formula & symmetry & system & functional & remark & result \\
\hline
HgCuAgSiS$_{4}$ & I$\bar{4}$, no. 82 & - & r2SCAN meta-GGA & - & computed E$_{g}$ 0.6 eV \\
TaSmNaKO$_{5}$ & P4/nmm, no. 129 & sodium-on-potassium antisite defect & r2SCAN with HSE06 band edges & - & luminescence band width at 300 K for capture of an electron by the defect with charge +1 0.81 eV \\
NbCuK$_{2}$S$_{4}$ & Fddd, no. 70 & (010) facet, top layer 2 S, then K$_{2}$CuNb & r2SCAN+rVV10 & - & outward relaxation of surface S atoms relative to the slab center -0.21 Å \\
CsCl-type CdLa & - & (110) facet, top layer CdLa, then CdLa & r2SCAN meta-GGA & - & outward relaxation of surface La atoms relative to the slab center 0.00 Å; outward relaxation of surface Cd atoms relative to the slab center -0.15 Å \\
AlPS4 & P-42c & As on S's site & r2SCAN+rVV10 with HSE06 band edges & - & E$_{ZPL}$ (hole capture, initial charge -1) 2.13 eV; relaxation energy for hole capture in charge state -1 0.36 eV; mean phonon energy of the q → q + 1 hole-capture transition with q = -1 48 meV; Huang–Rhys factor (lower bound) for hole capture in the -1 charge state 7.6; classical hole capture barrier from the configuration coordinate diagram (initial charge -1) 2.14 eV; emission peak energy for radiative hole capture in charge state -1 1.77 eV \\
La5Si2Bi2 & Cmce & (110) surface, ending in half a plane of La over La and Si & r2SCAN+rVV10 & - & tensile surface stress τ averaged over in-plane directions 1.4 N/m \\
V$_{4}$SrO$_{9}$ & P4/n, no. 85 & - & r2SCAN+U & - & closest V–O contact distance 1.61 Å; closest Sr–O contact distance 2.54 Å \\
monoclinic NaSbS2 & C2/c & Sb vacancy & r2SCAN with HSE06 band edges & further charges may be stable & (+1/-3) defect level above the top of the valence band 0.39 eV; (+1/-3) defect level below the bottom of the conduction band 1.18 eV \\
CaF2-type CoSi$_{2}$ & - & Ge in dilute solid solution & r2SCAN meta-GGA & it replaces Si; with a chemical potential of -0.25 eV for the replaced atom & heat of solution with respect to the pure elemental solute 0.53 eV \\
SnAl$_{5}$Ba$_{5}$ & P$\bar{6}$m2, no. 187 & neutral vacancy on the barium sublattice, under Ba-rich growth conditions, Wyckoff site 2i, x = 2/3, y = 1/3, z = 0.2 & r2SCAN meta-GGA & - & formation enthalpy 1.5 eV \\
RuCuF$_{7}$ & Imma, no. 74 & (101) facet, top layer 2 F, then 2 F and 2 F and, on the other side, top layer F, then Cu & r2SCAN meta-GGA & - & mean surface energy γ 0.33 J/m2; energy of occupied surface states above the valence band maximum 0.15 eV; surface LUMO depth below the bulk conduction band minimum 0.30 eV; mean surface stress (f$_{xx}$ + f$_{yy}$)/2 (tension positive) 0.3 N/m \\
YSi$_{2}$ & P6/mmm, no. 191 & Sb in dilute solid solution & r2SCAN meta-GGA & it replaces Si & dissolution energy at saturation 1.95 eV; ΔV 22.0 Å³ per solute atom; strongest solute–vacancy binding energy among neighboring sites 1.01 eV \\
CaCu$_{3}$MnTi$_{3}$O$_{12}$ & Im$\bar{3}$, no. 204 & random substitutional alloy & HSE06 hybrid DFT & - & computed E$_{g}$ 2.2 eV \\
SrN$_{2}$O$_{6}$ & Pa$\bar{3}$, no. 205 & self-localized electron & r2SCAN meta-GGA & - & E$_{ST}$ 1.58 eV; energy level below the conduction band minimum 3.68 eV; lattice distortion energy 2.10 eV; hopping energy barrier E$_{hop}$ 0.79 eV \\
BaCu2Si2O7 & Pnma & (100) surface, ending in O over half a plane of Ba2Si4, 2 O and 2 O, from the bulk band edges & HSE06 hybrid DFT & - & valence band maximum below the vacuum level 6.9 eV \\
ScYO$_{2}$Se & P2$_{1}$/m, no. 11 & vacancy on the selenium sublattice & r2SCAN with HSE06 band edges & further charges may be stable & zero-phonon line (ZPL) for electron capture at q = +2 1.65 eV; relaxation energy for electron capture in charge state +2 0.60 eV; mean phonon energy ħω for electron capture at q = +2 37 meV; S (Huang–Rhys, lower bound) for e⁻ capture at q = +2 16.3; classical barrier for nonradiative electron capture in the +2 charge state 0.46 eV; emission peak energy for radiative electron capture in charge state +2 1.05 eV \\